DFT results

| compound | symmetry | system | method | remark | result | experiment |
|---|---|---|---|---|---|---|
| Pt2Se3Te | - | sheet | r2SCAN+D3(BJ) | - | lattice parameter along the a axis 3.771 angstrom; unit-cell parameter b 6.527 angstrom; vertical height h between the lowest and highest atoms 8.570 angstrom | - |
| Sn3Se4 | - | substitutional Bi impurity at the Sn site (site 1 of 2) in a sheet, 1 of 12 replaced | r2SCAN | doubtful: the cells may differ in a second way, such as a distortion that only some of them made, so their differences needn't come from the stated change | lattice parameter along the a axis 4.069 angstrom; vertical height h between the lowest and highest atoms 10.37 angstrom; ⟨d⟩ from the doped site to its 6 NNs 3.014 angstrom; areal strain based on area per atom 1.208 % | - |
| Zn2SiO4 | I-42m | - | HSE06 | - | lattice parameter along the a axis 4.759 angstrom; unit-cell parameter c 7.739 angstrom; density ρ 4.222 g/cm^3; mean nearest-neighbour distance 1.732 angstrom; min. internuclear distance 1.631 angstrom | Zn2SiO4 (willemite, R-3): density = 4.04 g/cm³ (specific gravity of natural mineral) |
| Nb5WC3 | P3m1 | - | r2SCAN | - | lattice parameter along the a axis 3.121 angstrom; unit-cell parameter c 14.74 angstrom | - |
| WTaN | P31m | substitutional S impurity at the N site (site 2 of 2), 1 of 9 replaced | r2SCAN | - | lattice parameter along the a axis 5.331 angstrom; unit-cell parameter c 4.821 angstrom; ⟨d⟩ from the doped site to its 6 NNs 2.393 angstrom; relative variation of the volume per atom 3.191 % | - |
| La8P3NS3 | R-3m | substitutional Te impurity at the P site, 1 of 6 replaced | r2SCAN | - | lattice parameter along the a axis 8.414 angstrom; unit-cell parameter c 20.48 angstrom; ⟨d⟩ from the doped site to its 6 NNs 3.128 angstrom; relative variation of the volume per atom 1.764 % | - |
| GaV4C2 | Cmcm | substitutional In impurity at the Ga site, 1 of 6 replaced | r2SCAN | - | lattice parameter along the a axis 3.048 angstrom; unit-cell parameter b 9.984 angstrom; unit-cell parameter c 10.44 angstrom; ⟨d⟩ from the doped site to its 6 NNs 2.619 angstrom; relative variation of the volume per atom 1.434 % | - |
| HP-Bi2O3 | - | substitutional Cd impurity at the Bi site (5-fold site), dopant: Cd, 6.25% | r2SCAN | - | lattice parameter along the a axis 7.803 angstrom; unit-cell parameter c 6.064 angstrom; relative variation of the volume per atom -0.388 % | - |